DFT results

## WReSe2S2, sheet
PET-OMat-S (machine-learned potential) results
remark: doubtful: the cell and its end members may not have kept one structure
energy of mixing from WReS4 and WReSe4 as such sheets: -6.319 meV/atom